When the reaction Rh(CH2CHCHCH2)(Cp)* → Rh(cyclo[CCHCHCHCH])(CH2CHCHCH2)* + H* on Rh(111) precovered with 12.7 H per nm² (simulation cell of 1.57 nm² in the surface plane) is calculated with harmonic transition-state theory on RPBE//rev-vdW-DF2 (remark: the barrier may be too high, as the path starts above the reactants' lowest state; may be too fast, as any rise to the separated fragments isn't counted), the common logarithm of the reaction probability per surface collision from the gas phase at 300 °C, layer blocking not included is -15.5.
When the reaction Ru(cod)(CO)3* → Ru(cyclo[CCH2CH2CHCHCH2CH2CH])(CO)3* + H* on Ru(0001) precovered with 7.5 O per nm² (1.59 nm² cell, cod: 1,5-cyclooctadiene) is calculated with harmonic transition-state theory on rev-vdW-DF2 (remark: this method missed its lab check on clean surfaces' barriers; may be too fast, as any rise to the separated fragments isn't counted), the common logarithm of the reaction probability per surface collision from the gas phase at 300 °C, layer blocking not included is 0.0.
We ran harmonic transition-state theory on optB88-vdW//rev-vdW-DF2 on the reaction MoH2Cp2* → MoHCp2* + H* on Mo(110) precovered with 6.8 O per nm² (simulation cell of 1.75 nm² in the surface plane) (remark: the same calculation in rev-vdW-DF2 missed its lab check on clean surfaces' barriers; may be too fast, as any rise to the separated fragments isn't counted) and found that its common logarithm of the reaction probability per surface collision from the gas phase at 300 °C, layer blocking not included is 0.0.